First-principles data

formula; symmetry; system; functional; remark; result
Y2Pd2Cu3 (110); C2/m; 7.7 Å film; rev-vdW-DF2; -; work function 3.52 eV
NbCuSn (001); Pnma; 11.8 Å film; HSE06; -; N(E) within ~0.2 eV of E_F 0.338 states/eV per atom
NbPtCu4; F-43m; neutral Pt vacancy (V_Pt), 24-atom cell, from the pure elements; AM05; doubtful: it includes the strain energy of another functional's geometry; formation energy E_f 4.26 eV
Al2BP3; Imm2; (100) surface, 3.6 Å film; r²SCAN; -; surface energy σ 0.76 J/m^2
Ag; -; -; SOGGA; -; N(E) within ~0.4 eV of E_F 0.274 states/eV per atom
PdAgZn2 (110); Fm-3m; 8.7 Å film; r2SCAN+D3(BJ); -; surface energy σ 1.50 J/m^2
FePt2Au; -; (11-20) film, about 8 Å thick, with Li for the outermost Au; HSE06; -; work function 4.20 eV
epsilon-FeSi; P213; Zn substituting for Si, 1 in 16; LDA; doubtful: it includes the strain energy of another functional's geometry; substitution energy 2.81 eV
Ti2CN; P-1; O dopant on a C site (O_C) (site 1 of 2), 1 in 6; r²SCAN; -; "a 3.025 angstrom; b-axis lattice constant 5.237 angstrom; c-axis lattice parameter 7.990 angstrom; average of the 6 shortest interatomic distances from the doping site 2.198 angstrom; ΔV_atom/V_atom -0.243 %"
Ti2RhSi2; P4/mbm; -; r²SCAN; -; V/N 14.5 Å3/atom
Nb6MoCr (100); I4/mmm; 9.0 Å film; optPBE-vdW; -; N(E) within ~0.2 eV of E_F 1.119 states/eV per atom
Ti2SbS; R3m; Ge dopant on a Sb site (Ge_Sb), 1 in 16; HSE12; -; N(E) within ~0.4 eV of E_F 0.432 states/eV per atom
CoPt3; Pm-3m; Ti dopant on a Co site (Ti_Co), 25% Ti; HSE06; -; "N(E) within ~0.4 eV of E_F 0.500 states/eV per atom; spin polarization ratio near the Fermi energy 0.33 %; total spin moment per cell 10.55 μB; maximum site-projected spin moment 2.534 μB"
SnGeSSe (100); Pmmn; 9.9 Å film; PBEsol; -; surface energy σ 0.46 J/m^2
Zr3Ni4Si4; Immm; Hf substituting for Zr (12-fold site), 1 in 9; MS-PBEl; -; N(E) within ~0.4 eV of E_F 0.389 states/eV per atom
CaNiAl (010); Pbcm; 11.2 Å film; r²SCAN; -; surface energy σ 1.46 J/m^2